DFT results

Within PET-OMat-S (machine-learned potential), orthorhombic CuNiTaW (Pmmm) is found to have a volume of 14.2 Å³/atom. orthorhombic GeO8PbSi2 (Immm) was studied in HSE06, where its volume equals 9.6 Å³/atom. Within MACE-MPA-0 (machine-learned potential), trigonal C2Ta2WZr (P3m1) is found to have a volume of 14.0 Å³/atom. tetragonal Ag2Al2La (I4/mmm) ((110) in-plane biaxial strain of -0.75%) was studied in LDA, where its volume equals 20.2 Å³/atom. Within PBEsol, tetragonal AlPt2SbTi2 (I-42d) is found to have a volume of 18.5 Å³/atom. Within PBEsol, InGa3Al4N8 (P3m1) is found to have a volume of 11.4 Å³/atom. Within PBEsol, monoclinic AgCl6KSb (C2) is found to have a volume of 30.0 Å³/atom. tetragonal AlNi4PZn (P4/mmm) was studied in r2SCAN+rVV10, where its volume equals 11.6 Å³/atom.